{"compound": "a Ga vacancy near the interface of Al2O3 on As-terminated In0.5Ga0.5As(001)", "system": "2.4 Å into the In0.5Ga0.5As from interface 2, the lower As-terminated (001) face of In0.5Ga0.5As against Al2O3, at a site bonded to 4 As", "method": "HISS", "remark": "one site in one model; one charge is only metastable; the defect moves or rebonds away from this site; the same calculation in HSE06 missed its lab check", "ε(+1/0) − E_VBM, In₀.₅Ga₀.₅As [eV]": 1.31}